rev-vdW-DF2//r²SCAN+rVV10 run on 4H-SiC(0001), with one H on each top Si atom, after adsorbing 2.0 O per nm², reaction O(g) → O(surface), cell area 0.98 nm² (remark: r2SCAN+rVV10 missed its lab check on metals; a rebuilt layer, which a real surface needn't reach; on the hexagonally stacked one of this polytype's two terraces) finished: average reaction energy from zero to this coverage = -6.48 eV
RPBE//r²SCAN+rVV10 run on initially bare Ni(100), after adsorbing 12.5 S per nm², reaction H2S(g) → S(surface) + H2(g), 0.96 nm² cell (remark: r2SCAN+rVV10 missed its lab check; a rebuilt layer, which a real surface needn't reach; its electronic state is in doubt; this coverage is unstable against its neighbours, or a lower structure was missed) finished: average reaction energy from zero to this coverage = -1.05 eV
r²SCAN+rVV10 run on initially bare NiAl(110), after adsorbing 4.3 O per nm², reaction O(g) → O(surface), 0.92 nm² cell (remark: this method missed its lab check) finished: average reaction energy from zero to this coverage = -6.50 eV
HSE06//r²SCAN+rVV10 run on Si0.5Ge0.5(100), with OH on each dimer's Si and H on its Ge, on alternate sides of the row, after replacing 1.6 OH per nm² by Cl, reaction OH(surface) + HCl(g) → Cl(surface) + H2O(g), cell area 1.23 nm² (remark: r2SCAN+rVV10 missed its lab check on metals; one random arrangement of the alloy) finished: average reaction energy from zero to this coverage = -0.24 eV, mean ΔE_rxn from 0.8 nm⁻² up to this coverage = -0.25 eV
rev-vdW-DF2//r²SCAN+rVV10 run on bare Cu(110) following oxygen adsorption, 16.7 × 10¹⁴ cm⁻² O added, reaction O(g) → O(surface), cell area 0.72 nm² (remark: r2SCAN+rVV10 missed its lab check; a rebuilt layer, which a real surface needn't reach; r2SCAN+rVV10's magnetism here may be an artefact) finished: average reaction energy from zero to this coverage = -4.57 eV
rev-vdW-DF2//r²SCAN+rVV10 run on H-adsorbed Ge(100) (θ = 7.8 H/nm², clean starting surface: p(2×2), buckled dimers), reaction H(g) → H(surface), cell area 1.28 nm² (remark: r2SCAN+rVV10 missed its lab check on metals; a rebuilt layer, which a real surface needn't reach) finished: average reaction energy from zero to this coverage = -2.78 eV
r²SCAN+rVV10 run on F adsorbed on clean RuAl(110), coverage 4.0 nm⁻², reaction 1/2 F2(g) → F(surface), cell area 1.00 nm² (remark: this method missed its lab check; a rebuilt layer, which a real surface needn't reach; r2SCAN+rVV10's magnetism here may be an artefact) finished: average reaction energy from zero to this coverage = -3.98 eV, mean ΔE_rxn from 1.0 nm⁻² up to this coverage = -4.05 eV
r²SCAN+rVV10 run on initially bare Si(111), with adatoms and rest atoms (2×2), after adsorbing 11.7 H per nm², reaction 1/2 H2(g) → H(surface), 1.53 nm² cell (remark: this method missed its lab check on metals; a rebuilt layer, which a real surface needn't reach) finished: average reaction energy from zero to this coverage = -0.72 eV, mean ΔE_rxn from 10.4 nm⁻² up to this coverage = -0.15 eV
RPBE//r²SCAN+rVV10 run on (0001)-oriented α-Al2O3 with 5.1 HF/nm² adsorbed on a previously adsorbate-free surface, reaction HF(g) → HF(surface, split or whole), cell area 1.37 nm² (remark: not checked against measurements; a rebuilt layer, which a real surface needn't reach) finished: average reaction energy from zero to this coverage = -1.89 eV, mean ΔE_rxn from 2.9 nm⁻² up to this coverage = -1.78 eV
r²SCAN+rVV10 run on bare Al(111) following oxygen adsorption, 21.8 × 10¹⁴ cm⁻² O added, reaction 1/2 O2(g) → O(surface), cell area 0.83 nm² (remark: this method missed its lab check; a rebuilt layer, which a real surface needn't reach) finished: average reaction energy from zero to this coverage = -5.16 eV, mean ΔE_rxn from 14.5 nm⁻² up to this coverage = -5.27 eV
rev-vdW-DF2//r²SCAN+rVV10 run on initially bare diamond(100), with symmetric dimers (2×1), after adsorbing 23.7 H per nm², reaction H(g) → H(surface), 1.01 nm² cell (remark: r2SCAN+rVV10 missed its lab check on metals; a rebuilt layer, which a real surface needn't reach; r2SCAN+rVV10's magnetism here may be an artefact) finished: average reaction energy from zero to this coverage = -3.67 eV
r²SCAN+rVV10 run on initially bare a-HfO2 after replacement of 0.8 O/nm² with Cl (2 Cl per O replaced), reaction O(surface) + Cl2(g) → 2 Cl(surface) + 1/2 O2(g), cell area 1.20 nm² (remark: not checked against measurements; one patch of a glass that a learned potential made) finished: average reaction energy from zero to this coverage = -2.30 eV
rev-vdW-DF2//r²SCAN+rVV10 run on monolayer MoS2, after replacing 0.7 S per nm² by O, reaction S(surface) + 1/2 O2(g) → O(surface) + 1/2 S2(g), 1.40 nm² cell (remark: not checked against measurements) finished: average reaction energy from zero to this coverage = -0.55 eV
r²SCAN+rVV10 run on initially bare wurtzite ZnO(10-10) with 1.5 × 10¹⁴ O cm⁻² each replaced by 2 Br, reaction O(surface) + 2 HBr(g) → 2 Br(surface) + H2O(g), cell area 1.34 nm² (remark: not checked against measurements) finished: average reaction energy from zero to this coverage = -2.80 eV, mean ΔE_rxn from 0.7 nm⁻² up to this coverage = -2.82 eV
HSE06//r²SCAN+rVV10 run on GaN(10-10), bare before modification, with each of 4.1 N per nm² replaced by 3 Cl, reaction N(surface) + 3/2 Cl2(g) → 3 Cl(surface) + 1/2 N2(g), cell area 0.99 nm² (remark: not checked against measurements; a rebuilt layer, which a real surface needn't reach) finished: average reaction energy from zero to this coverage = -5.00 eV
RPBE//r²SCAN+rVV10 run on rearranged form of bare β-Si3N4(0001), after replacing 2 N by 3 O at 5.3 places per nm², reaction 2 N(surface) + 3/2 O2(g) → 3 O(surface) + N2(g), cell area 1.50 nm² (remark: not checked against measurements; a rebuilt layer, which a real surface needn't reach; its edge-sharing tetrahedra may be unusually reactive; the slab may be too thin) finished: average reaction energy from zero to this coverage = -9.98 eV
(RPA+rSE)@PBEsol//r²SCAN+rVV10 run on initially bare amorphous InGaZnO4, after replacing 7.7 O per nm² by 2 F each, reaction O(surface) + 2 HF(g) → 2 F(surface) + H2O(g), 1.16 nm² cell (remark: not checked against measurements; a rebuilt layer, which a real surface needn't reach; one patch of a glass that a learned potential made) finished: average reaction energy from zero to this coverage = -1.75 eV
RPBE//r²SCAN+rVV10 run on Ir(111), with a quarter layer of O in fcc hollows (2×2), after adsorbing 3.9 Cl per nm², reaction HCl(g) → Cl(surface) + 1/2 H2(g), 1.02 nm² cell (remark: r2SCAN+rVV10 missed its lab check) finished: average reaction energy from zero to this coverage = -0.13 eV
RPBE//r²SCAN+rVV10 run on hydroxylated bixbyite In2O3(111), with 3.4 bridging OH per nm², after replacing 0.6 OH per nm² by Br, reaction OH(surface) + 1/2 Br2(g) → Br(surface) + 1/2 O2(g) + 1/2 H2(g), cell area 1.78 nm² (remark: not checked against measurements) finished: average reaction energy from zero to this coverage = 0.85 eV
RPBE//r²SCAN+rVV10 run on initially bare anatase TiO2(101), after replacing 1.7 O per nm² by S, reaction O(surface) + 1/2 S2(g) → S(surface) + 1/2 O2(g), cell area 1.16 nm² (remark: not checked against measurements) finished: average reaction energy from zero to this coverage = 1.98 eV
rev-vdW-DF2//r²SCAN+rVV10 run on rearranged OH-terminated amorphous SiO2 after adsorption of 0.7 HCl/nm², reaction HCl(g) → HCl(surface, split or whole), cell area 1.45 nm² (remark: not checked against measurements; one patch of a glass that a learned potential made) finished: average reaction energy from zero to this coverage = -0.48 eV
RPBE//r²SCAN+rVV10 run on Cl adsorbed on clean GaAs(110), coverage 4.4 nm⁻², reaction HCl(g) → Cl(surface) + 1/2 H2(g), cell area 1.35 nm² (remark: r2SCAN+rVV10 missed its lab check on metals; a rebuilt layer, which a real surface needn't reach) finished: average reaction energy from zero to this coverage = -0.57 eV
(RPA+rSE)@PBEsol//r²SCAN+rVV10 run on rearranged form of bare β-Ga2O3(010), after replacing 5.1 O per nm² by 2 F each, reaction O(surface) + 2 HF(g) → 2 F(surface) + H2O(g), 1.37 nm² cell (remark: not checked against measurements; a rebuilt layer, which a real surface needn't reach) finished: average reaction energy from zero to this coverage = -2.21 eV
RPBE//r²SCAN+rVV10 run on initially clean NiSi(010) (Pnma setting, b the shortest axis) after adsorption of 3.5 I/nm², reaction I(g) → I(surface), cell area 1.13 nm² (remark: not checked against measurements; a rebuilt layer, which a real surface needn't reach; the starting surface has a lower form) finished: average reaction energy from zero to this coverage = -1.98 eV